| Formula | Space group | Case | Method | Mean nearest-neighbour distance [angstrom] | z_max − z_min of the slab's atomic positions [angstrom] | Minimum atomic pair distance r_min [angstrom] |
|---|---|---|---|---|---|---|
| InAl3P4(11-20) surface | No. 156 | 7.9 Å film | DFT-PBE | 2.368 | 6.771 | 2.313 |
| Al2SeS(100) surface | No. 31 | 9.4 Å film | DFT-PBE | 2.299 | 8.085 | 2.171 |
| InGaZnO4(11-20) surface | No. 160 | 6.6 Å film | DFT (LDA) | 1.912 | 5.134 | 1.831 |
| ceria (CeO2) | - | (111) slab, 9.3 Å film | DFT-PBEsol | 2.313 | 7.701 | 2.304 |
| GeSi2N4(010) surface | No. 11 | 7.4 Å film | DFT (LDA) | 1.696 | 6.464 | 1.599 |
| Ni2SSe(11-20) surface | No. 187 | 3.5 Å film | DFT-PBEsol | 2.225 | 2.454 | 2.182 |
| Cu3Sn(0001) surface | No. 194 | 6.3 Å film | DFT (LDA) | 2.583 | 4.581 | 2.545 |
| InGaAl2N4(11-20) surface | No. 156 | 6.5 Å film | DFT-PBE | 1.887 | 5.443 | 1.784 |
| zincblende GaSb(110) surface | No. 216 | 8.8 Å film | DFT-PBE | 2.677 | 7.158 | 2.664 |
| CdZn4Se5 | I-4m2 | (100) surface, 4.1 Å film | DFT-PBE | 2.422 | 2.600 | 2.396 |
| NiAgCu2(010) surface | No. 11 | 6.6 Å film | DFT-PBEsol | 2.442 | 5.736 | 2.335 |
| rocksalt LuS(001) surface | - | 13.3 Å film | DFT-PBEsol | 2.602 | 10.99 | 2.523 |